The neutral Ne_i defect in K2SiAs2 (Ibam, no. 72) (30-atom host supercell) was studied in DD-RSH-CAM, where its calculated largest eigenvalue gap in the neighborhood of the Fermi level equals 2.147 eV and its calculated E_gap (HOMO-LUMO) equals 2.147 eV.
Within r2SCAN, ZrTi2MoZn2 (Cmmm, no. 65) is found to have an average bond length from Zr to its 14 closest atoms of 2.976 angstrom.